{"compound": "H interstitial near the Ge(001) interface with SiO₂", "system": "1.0 Å from interface 2 in a-SiO₂, bonded to 1 O for q = +1 and to 1 Ge for q = -1", "method": "HSE", "remark": "one site in one model; shallow levels aren't counted; its rebonding leaves an atom further out short of a bond; its depth differs with its charge", "stable charge with the Fermi level at the VBM of Ge [e]": 1, "stable charge with the Fermi level at the CBM of Ge [e]": -1}